Computed values

crystal	space group	case	functional	remark	result
zinc-blende indium phosphide	-	selenium dopant on a phosphorus site (Se_P), 1×10²⁰ cm⁻³ of defects in the +1 charge state, neglecting phonon-carrier scattering	HSE06 (partly with r²SCAN force constants) + T-matrix and Boltzmann transport	the same calculation in r2SCAN missed its lab check on dopants that give free carriers; the defect's scattering is probably a little low	lattice thermal conductivity κ_L at 300 K including only the force-constant perturbation of the defect 46.1 W m-1 K-1
wurtzite Al0.75Sc0.25N carrying Mg on the cation sublattice at 4.17% site occupancy and O on the anion sublattice at 4.17% site occupancy	-	fully relaxed, single Al34Sc12Mg2N46O2 SQS	r²SCAN+rVV10	-	c-axis longitudinal acoustic velocity with piezoelectric stiffening 9.26 km/s
alpha-alumina	R-3c, #167	bromine dopant on an oxygen site (Br_O), net magnetization 1 μB (q = +4), 2 μB (q = +3), metastable geometry for q = +3	DFT-r2SCAN	it has rearranged away from the named sites; one charge is never the lowest (negative U); the spin is unsure; a lower electronic state was found; an unsure charge correction; such barriers missed their lab check, and real ones can be far lower	classical hole-capture energy barrier from the crossing of the configuration-coordinate curves, initial charge +3 0.30 eV; nonradiative hole capture barrier in the Marcus approximation, charge state +3 before capture 0.27 eV
lone Ti atom on a substrate-free h-BN monolayer having a divacancy	-	-	HSE06+rVV10 on r²SCAN+rVV10 geometries	not checked against measurements; leaving the opening costs more	through-sheet diffusion barrier from where the atom lands 0.64 eV
AlN (wurtzite), Y content 16.7% of all cation sites, adjacent basal planes filled in turn by Y	-	variable-cell relaxation to zero stress, Al40Y8N48 supercell	r²SCAN+rVV10	-	average QTAIM atomic charge of Al 2.49 e; average QTAIM atomic charge of Y 1.89 e; average QTAIM atomic charge of N -2.39 e
first intermediate in the aqueous cleavage of the Si-Si bond of SiH(GeH3)2-SiH3 (a cluster model of SiGe) by OH⁻	-	3 further explicit waters, etchant at 1 mol/L, associative path; at this point: adduct	ωB97M-V/SMD//B3LYP-D4	-	Si(central)–Si(leaving) Wiberg index 0.98; IAO atomic charge at the Si centre 0.55 e; IAO charge on the leaving Si 0.35 e; new-bond Si–O Wiberg index 0.51
Y2AlGe3	Pnma	r2SCAN structure, axes b < a < c	PBEsol + Boltzmann transport with a constant mean free path	the same calculation in r2SCAN missed its lab check; a component's sign depends on the scattering that is assumed; so anisotropic that a polycrystal's value can lie far from the mean	ordinary Hall coefficient for B ∥ a and ω_cτ ≪ 1 at 295 K (R_H < 0 for electrons) -5.93 ×10⁻¹⁰ m³/C; normal Hall coefficient at 295 K (low field along b, negative for n-type conduction) 1.57 ×10⁻¹⁰ m³/C; weak-field ordinary Hall constant at 295 K for a c-axis field (positive if hole-like) 4.87 ×10⁻¹⁰ m³/C; direction-averaged initial slope dρ_H/dB of the ordinary Hall resistivity at 295 K (negative if electron-like) 0.170 ×10⁻¹⁰ m³/C
(101)-oriented alpha-cristobalite SiO2 with a silanol number of 4.9 OH/nm2 (all single silanols)	-	reaction O-ZrCl3* + H → O-ZrCl2* + HCl (ligand's removal by a hydrogen atom; following O-H* + ZrCl4 → O-ZrCl3* + HCl; the grafted Zr is bonded to one O and one OH of the surface), 1.63 nm² surface cell	transition-state theory on HSE06-D3(BJ)//r²SCAN+rVV10	not checked against measurements; the products lie above the transition state	log10(r/s⁻¹) per free site from the gas at 1 Torr and 100 °C 1.4; log10(r/s⁻¹) per free site from the gas at 1 Torr and 200 °C 2.3; log10(r/s⁻¹) per free site from the gas at 1 Torr and 300 °C 2.9; log10(r/s⁻¹) per free site from the gas at 1 Torr and 400 °C 3.3
gaseous Hf(OH)	-	name: hydroxohafnium	ωB97M-V without VV10//ωB97X-D3(BJ)	-	molecular dipole moment 0.73 D
Ta grown pseudomorphically on Pt(100)	-	2 ML film	r²SCAN+rVV10	the program warned about an electronic state	work function (WF) 5.09 eV; nearest-neighbor distance from the first layer to substrate Pt 2.80 Å; q_Bader per atom (first layer) 0.76 e; absolute Hirshfeld spin moment per atom of the top layer 0.00 μ_B; d-band center (ε_d) of the topmost layer relative to E_F 1.14 eV
initially bare Si(100), with buckled dimers (p(2×2)), after adsorbing 6.8 H per nm²	-	reaction H(g) → H(surface), 1.18 nm² cell	HSE06//r²SCAN+rVV10	r2SCAN+rVV10 missed its lab check on metals	ΔE_r averaged over coverage from 0 to this value -3.35 eV
rearranged OH-bearing amorphous InGaZnO4 slab with 3.4 Br atoms per nm² in place of OH	-	surface unit cell of 1.16 nm²	RPBE//r²SCAN+rVV10	a rebuilt layer, which a real surface needn't reach; one patch of a glass that a learned potential made	change in vacuum level on surface modification, aligned to the potential in the slab interior 0.71 eV
the gas-phase dissociative ionization e⁻ + Si(NMe2)2(OEt) → Si(NMe2)2 + OEt⁺ (rearranged) + 2 e⁻	-	-	ωB97M-V//ωB97X-D3(BJ)	not checked against measurements	0 K thermochemical threshold energy 9.00 eV
substitutional Ti on Si sites at the (011) twin boundary in C54 TiSi2	-	0.88 at./nm² of solute, a < b < c	DFT-r2SCAN	-	minimum Ti-Si distance 2.47 Å; min. Ti-Ti interatomic distance, d_min 2.57 Å; Bader partial charge on the Ti solute 0.97 e; grain boundary expansion relative to the clean boundary, measured along the boundary normal 0.04 Å
aqueous cleavage of the Si-Si bond of SiH2-SiH2 in the ring SiH2(SiH2)3 (a cluster model of amorphous silicon) by HF	-	3 extra explicit H2O, [etchant] = 1 M, associative pathway	r²SCAN-D4/SMD//B3LYP-D4	this method missed its lab check; the change with temperature is unreliable	log₁₀(k_TST/s⁻¹) per bond (80 °C, [etchant] = 1 M) 1.4
3C-silicon carbide	-	silicon monovacancy (V_Si), 3C polytype, charge +1, spin 1/2, about C2v symmetry, nucleus: C with 4 Si at 1.88 to 1.89 Å, 2.93 Å from the atom with the most spin, mean of 2 alike	DD-PBE0 on HSE06 geometries	a lower, rearranged state exists; the state is in doubt; may be spin-contaminated	isotropic HFCC for ¹³C 15.0 MHz; ¹³C anisotropic hyperfine parameter b (A∥ = a + 2b) 4.25 MHz; local spin population from Voronoi analysis 0.039 electrons